{"compound": "Ge1 O1 Se1", "space_group": "P31", "method": "r²SCAN", "single-crystal elastic constant C13 [GPa]": 25.99, "single-crystal elastic constant C33 [GPa]": 78.96, "single-crystal elastic constant C44 [GPa]": 28.71, "Poisson's ratio from the Hill-averaged bulk and shear moduli": 0.262, "polycrystalline longitudinal sound velocity [km/s]": 3.806, "polycrystalline transverse sound velocity [km/s]": 2.162}
{"compound": "Cu1 Fe4 V5", "space_group": "P4/mmm", "method": "rVV10", "single-crystal elastic constant C13 [GPa]": 185.7, "single-crystal elastic constant C33 [GPa]": 251.6, "single-crystal elastic constant C44 [GPa]": 84.21, "largest single-site spin moment (m_max) [μ_B]": 0.856, "MAE (positive for easy axis) [meV per atom]": 0.004, "MAE density (easy axis if positive) [MJ/m³]": 0.048}
{"compound": "PbGeSeO6", "space_group": "P312", "method": "GGA-PBEsol", "single-crystal elastic constant C13 [GPa]": 65.66, "single-crystal elastic constant C33 [GPa]": 143.4, "single-crystal elastic constant C44 [GPa]": 45.37, "Poisson's ratio from the Hill-averaged bulk and shear moduli": 0.300, "polycrystalline longitudinal sound velocity [km/s]": 5.434, "polycrystalline transverse sound velocity [km/s]": 2.905}
{"compound": "Ca2 La1 O6 Ta1", "space_group": "R-3", "method": "r²SCAN", "single-crystal elastic constant C13 [GPa]": 75.16, "single-crystal elastic constant C33 [GPa]": 198.2, "single-crystal elastic constant C44 [GPa]": 59.28, "Poisson's ratio from the Hill-averaged bulk and shear moduli": 0.295, "polycrystalline longitudinal sound velocity [km/s]": 6.231, "polycrystalline transverse sound velocity [km/s]": 3.362}
{"compound": "Ba1 Cl1 Se2 Y1", "space_group": "P4/mmm", "method": "r²SCAN", "single-crystal elastic constant C13 [GPa]": 14.92, "single-crystal elastic constant C33 [GPa]": 117.6, "single-crystal elastic constant C44 [GPa]": 14.17, "Poisson's ratio from the Hill-averaged bulk and shear moduli": 0.281, "polycrystalline longitudinal sound velocity [km/s]": 4.318, "polycrystalline transverse sound velocity [km/s]": 2.383}
{"compound": "Co1 O2 Rb1", "space_group": "P63/mmc", "method": "r²SCAN", "single-crystal elastic constant C13 [GPa]": 62.27, "single-crystal elastic constant C33 [GPa]": 258.4, "single-crystal elastic constant C44 [GPa]": 60.81, "Poisson's ratio from the Hill-averaged bulk and shear moduli": 0.248, "polycrystalline longitudinal sound velocity [km/s]": 6.456, "polycrystalline transverse sound velocity [km/s]": 3.735}
{"compound": "Y2MnZn4Ga3", "space_group": "P-4m2", "method": "r²SCAN", "single-crystal elastic constant C13 [GPa]": 62.10, "single-crystal elastic constant C33 [GPa]": 140.3, "single-crystal elastic constant C44 [GPa]": 55.02, "largest single-site spin moment (m_max) [μ_B]": 4.044, "Poisson's ratio from the Hill-averaged bulk and shear moduli": 0.257, "polycrystalline longitudinal sound velocity [km/s]": 4.848}
{"compound": "FeCo2Ga3", "space_group": "P4/mmm", "method": "GGA-PBEsol", "single-crystal elastic constant C13 [GPa]": 153.9, "single-crystal elastic constant C33 [GPa]": 293.9, "single-crystal elastic constant C44 [GPa]": 126.9, "largest single-site spin moment (m_max) [μ_B]": 0.227, "Poisson's ratio from the Hill-averaged bulk and shear moduli": 0.292, "polycrystalline longitudinal sound velocity [km/s]": 5.992}
{"compound": "Be2 S1 Se4 Zn3", "space_group": "I-4m2", "method": "optPBE-vdW", "single-crystal elastic constant C13 [GPa]": 49.59, "single-crystal elastic constant C33 [GPa]": 99.25, "single-crystal elastic constant C44 [GPa]": 42.99, "Poisson's ratio from the Hill-averaged bulk and shear moduli": 0.276, "polycrystalline longitudinal sound velocity [km/s]": 4.933, "polycrystalline transverse sound velocity [km/s]": 2.742}
{"compound": "Al1 Ga1 Mn1", "space_group": "P42/mmc", "method": "BEEF-vdW", "single-crystal elastic constant C13 [GPa]": 46.98, "single-crystal elastic constant C33 [GPa]": 281.6, "single-crystal elastic constant C44 [GPa]": 69.74, "largest single-site spin moment (m_max) [μ_B]": 1.710, "Poisson's ratio from the Hill-averaged bulk and shear moduli": 0.222, "polycrystalline longitudinal sound velocity [km/s]": 6.009}
{"compound": "Ag2 Al1 Cu1", "space_group": "P4/mmm", "system": "using the Ni2CuAl cell parameters", "method": "r²SCAN", "single-crystal elastic constant C13 [GPa]": 444.4, "single-crystal elastic constant C33 [GPa]": 462.2, "single-crystal elastic constant C44 [GPa]": 217.8, "Poisson's ratio from the Hill-averaged bulk and shear moduli": 0.400, "polycrystalline longitudinal sound velocity [km/s]": 7.188, "polycrystalline transverse sound velocity [km/s]": 2.932}
{"compound": "platinum monogermanide", "space_group": "P63/mmc", "method": "LDA", "single-crystal elastic constant C13 [GPa]": 130.3, "single-crystal elastic constant C33 [GPa]": 351.6, "single-crystal elastic constant C44 [GPa]": 62.63, "Poisson's ratio from the Hill-averaged bulk and shear moduli": 0.401, "polycrystalline longitudinal sound velocity [km/s]": 4.132, "polycrystalline transverse sound velocity [km/s]": 1.683}
{"compound": "Ni8Al", "space_group": "I4/mmm", "method": "r²SCAN", "single-crystal elastic constant C13 [GPa]": 169.3, "single-crystal elastic constant C33 [GPa]": 288.4, "single-crystal elastic constant C44 [GPa]": 144.2, "largest single-site spin moment (m_max) [μ_B]": 0.585, "Poisson's ratio from the Hill-averaged bulk and shear moduli": 0.293, "polycrystalline longitudinal sound velocity [km/s]": 6.333}
{"compound": "CaPb2Br6", "space_group": "R-3m", "method": "rVV10", "single-crystal elastic constant C13 [GPa]": 13.42, "single-crystal elastic constant C33 [GPa]": 21.60, "single-crystal elastic constant C44 [GPa]": 8.24, "Poisson's ratio from the Hill-averaged bulk and shear moduli": 0.307}
{"compound": "9R-barium germanate", "space_group": "R-3m", "method": "GGA-PBEsol", "single-crystal elastic constant C13 [GPa]": 48.82, "single-crystal elastic constant C33 [GPa]": 312.9, "single-crystal elastic constant C44 [GPa]": 48.96, "Poisson's ratio from the Hill-averaged bulk and shear moduli": 0.262, "polycrystalline longitudinal sound velocity [km/s]": 5.709, "polycrystalline transverse sound velocity [km/s]": 3.243}
{"compound": "Ag1 Al1 Cu1 In1 Se4", "space_group": "I-4", "method": "r²SCAN", "single-crystal elastic constant C13 [GPa]": 52.01, "single-crystal elastic constant C33 [GPa]": 77.39, "single-crystal elastic constant C44 [GPa]": 27.33, "Poisson's ratio from the Hill-averaged bulk and shear moduli": 0.349, "polycrystalline longitudinal sound velocity [km/s]": 4.089, "polycrystalline transverse sound velocity [km/s]": 1.967}
{"compound": "Cd3 Mg2 S4 Se1", "space_group": "I-4m2", "method": "GGA-PBEsol", "single-crystal elastic constant C13 [GPa]": 51.51, "single-crystal elastic constant C33 [GPa]": 69.05, "single-crystal elastic constant C44 [GPa]": 25.39, "Poisson's ratio from the Hill-averaged bulk and shear moduli": 0.366, "polycrystalline longitudinal sound velocity [km/s]": 4.487, "polycrystalline transverse sound velocity [km/s]": 2.065}
{"compound": "P1 Sb1 Zn1", "space_group": "R3m", "method": "GGA-PBEsol", "single-crystal elastic constant C13 [GPa]": 54.69, "single-crystal elastic constant C33 [GPa]": 135.6, "single-crystal elastic constant C44 [GPa]": 32.93, "Poisson's ratio from the Hill-averaged bulk and shear moduli": 0.334, "polycrystalline longitudinal sound velocity [km/s]": 4.280, "polycrystalline transverse sound velocity [km/s]": 2.138}
{"compound": "Al1 Cu2 Nb1", "space_group": "P4/mmm", "method": "GGA-PBEsol", "single-crystal elastic constant C13 [GPa]": 139.4, "single-crystal elastic constant C33 [GPa]": 198.9, "single-crystal elastic constant C44 [GPa]": 124.3, "Poisson's ratio from the Hill-averaged bulk and shear moduli": 0.328}
{"compound": "Li1 Se2 Yb1", "space_group": "R-3m", "method": "GGA-PBEsol", "single-crystal elastic constant C13 [GPa]": 23.39, "single-crystal elastic constant C33 [GPa]": 73.08, "single-crystal elastic constant C44 [GPa]": 24.00, "Poisson's ratio from the Hill-averaged bulk and shear moduli": 0.234, "polycrystalline longitudinal sound velocity [km/s]": 3.687, "polycrystalline transverse sound velocity [km/s]": 2.173}
{"compound": "manganese germanium nitride", "space_group": "P63/mmc", "method": "r²SCAN", "single-crystal elastic constant C13 [GPa]": 112.5, "single-crystal elastic constant C33 [GPa]": 594.5, "single-crystal elastic constant C44 [GPa]": 122.6, "largest single-site spin moment (m_max) [μ_B]": 2.708, "Poisson's ratio from the Hill-averaged bulk and shear moduli": 0.240, "polycrystalline longitudinal sound velocity [km/s]": 7.658, "experiment": "MnGeN2 (phase not stated): ordered moment = 4.8 μB (for Mn, 4.2 K)"}
{"compound": "Ca2ZrO2Se2", "space_group": "I4/mmm", "method": "r²SCAN", "single-crystal elastic constant C13 [GPa]": 30.18, "single-crystal elastic constant C33 [GPa]": 98.61, "single-crystal elastic constant C44 [GPa]": 40.15, "Poisson's ratio from the Hill-averaged bulk and shear moduli": 0.224, "polycrystalline longitudinal sound velocity [km/s]": 5.930, "polycrystalline transverse sound velocity [km/s]": 3.538}
{"compound": "molybdenum disulphide", "space_group": "R-3m", "system": "using the NbS2 cell parameters", "method": "r2SCAN+D3(BJ)", "single-crystal elastic constant C13 [GPa]": 1.99, "single-crystal elastic constant C33 [GPa]": 35.46, "single-crystal elastic constant C44 [GPa]": 9.50, "Poisson's ratio from the Hill-averaged bulk and shear moduli": 0.146}
{"compound": "zinc metastannate", "space_group": "R32", "method": "GGA-PBEsol", "single-crystal elastic constant C13 [GPa]": 111.1, "single-crystal elastic constant C33 [GPa]": 246.6, "single-crystal elastic constant C44 [GPa]": 52.95, "Poisson's ratio from the Hill-averaged bulk and shear moduli": 0.351, "polycrystalline longitudinal sound velocity [km/s]": 6.040, "polycrystalline transverse sound velocity [km/s]": 2.895}
{"compound": "B4 N5 Sc1", "space_group": "I-4", "method": "GGA-PBEsol", "single-crystal elastic constant C13 [GPa]": 210.9, "single-crystal elastic constant C33 [GPa]": 524.0, "single-crystal elastic constant C44 [GPa]": 170.0, "Poisson's ratio from the Hill-averaged bulk and shear moduli": 0.291, "polycrystalline longitudinal sound velocity [km/s]": 11.57, "polycrystalline transverse sound velocity [km/s]": 6.287}
{"compound": "hcp copper", "method": "LDA", "single-crystal elastic constant C13 [GPa]": 123.6, "single-crystal elastic constant C33 [GPa]": 357.8, "single-crystal elastic constant C44 [GPa]": 58.38, "Poisson's ratio from the Hill-averaged bulk and shear moduli": 0.345, "polycrystalline longitudinal sound velocity [km/s]": 5.457, "polycrystalline transverse sound velocity [km/s]": 2.655, "experiment": "Cu (A1 (fcc), Fm-3m): Poisson's ratio = 0.343; Cu (Fm-3m): longitudinal speed of sound = 4.7 km/s (polycrystal, 293 K); Cu (fcc, Fm-3m): transverse speed of sound = 2325 m/s"}
{"compound": "Al4 Co2 Fe1", "space_group": "I4/mmm", "method": "r²SCAN", "remark": "doubtful", "single-crystal elastic constant C13 [GPa]": 78.29, "single-crystal elastic constant C33 [GPa]": 230.9, "single-crystal elastic constant C44 [GPa]": 118.2, "largest single-site spin moment (m_max) [μ_B]": 1.452, "Poisson's ratio from the Hill-averaged bulk and shear moduli": 0.192, "polycrystalline longitudinal sound velocity [km/s]": 7.273}
{"compound": "CoRh4", "space_group": "I4/m", "system": "on the lattice of IrRh4", "method": "GGA-PBEsol", "single-crystal elastic constant C13 [GPa]": 150.9, "single-crystal elastic constant C33 [GPa]": 332.0, "single-crystal elastic constant C44 [GPa]": 161.4, "largest single-site spin moment (m_max) [μ_B]": 1.754, "Poisson's ratio from the Hill-averaged bulk and shear moduli": 0.246, "polycrystalline longitudinal sound velocity [km/s]": 5.789}
{"compound": "La2 Mn1 Ni3 Si4", "space_group": "P-4m2", "method": "r²SCAN", "single-crystal elastic constant C13 [GPa]": 85.89, "single-crystal elastic constant C33 [GPa]": 174.5, "single-crystal elastic constant C44 [GPa]": 88.26, "largest single-site spin moment (m_max) [μ_B]": 3.531, "Poisson's ratio from the Hill-averaged bulk and shear moduli": 0.264, "polycrystalline longitudinal sound velocity [km/s]": 5.685}
{"compound": "MoCu2", "space_group": "I4/mmm", "method": "SG4", "single-crystal elastic constant C13 [GPa]": 177.9, "single-crystal elastic constant C33 [GPa]": 230.4, "single-crystal elastic constant C44 [GPa]": 127.9, "Poisson's ratio from the Hill-averaged bulk and shear moduli": 0.343, "polycrystalline longitudinal sound velocity [km/s]": 5.545, "polycrystalline transverse sound velocity [km/s]": 2.710}
{"compound": "MoRuSi", "space_group": "P-6m2", "method": "r²SCAN", "single-crystal elastic constant C13 [GPa]": 106.0, "single-crystal elastic constant C33 [GPa]": 499.1, "single-crystal elastic constant C44 [GPa]": 81.25, "Poisson's ratio from the Hill-averaged bulk and shear moduli": 0.342, "polycrystalline longitudinal sound velocity [km/s]": 6.630, "polycrystalline transverse sound velocity [km/s]": 3.246}
{"compound": "Al2 Cd1 Fe1 Rh4", "space_group": "P4/mmm", "method": "r²SCAN", "single-crystal elastic constant C13 [GPa]": 147.7, "single-crystal elastic constant C33 [GPa]": 298.4, "single-crystal elastic constant C44 [GPa]": 110.4, "largest single-site spin moment (m_max) [μ_B]": 3.458, "Poisson's ratio from the Hill-averaged bulk and shear moduli": 0.293, "polycrystalline longitudinal sound velocity [km/s]": 5.905}